Computed values

NdBi2O4Cl in P4/mmm was studied in HSE06 (remark: 4f levels left out), where its computed band-gap energy equals 2.2 eV.

Ni8Pd6Cu in P-1 was studied in r²SCAN, where its computed band-gap energy equals 0.0 eV.